methylated a-SiO2 (SiOCH model) with 2.8 Si-CH3 and 1.4 OH per nm², reaction O-H* + Ru(EtCp)(NC4H4) → O-Ru(EtCp)* + pyrrole (Ru(EtCp)(NC4H4) = (ethylcyclopentadienyl)(pyrrolyl)ruthenium) at a full inhibitor layer of bis(dimethylamino)dimethylsilane (bound by SiMe2(NMe2)2 + H* → SiC4H12N* + C2H7N; 0.7 per nm²), surface cell area 1.45 nm², p = 10 Pa; transition-state theory on optB88-vdW//r2SCAN+rVV10 (remark: not checked against measurements; one patch of a glass that a learned potential made; the slab may have a lower form; with estimated vibrations); k_B T² d ln k_des/dT for the gaseous product at 250 °C 0.79 eV; 250 °C desorption rate constant of the gaseous product, as log10(k/s⁻¹) 9.8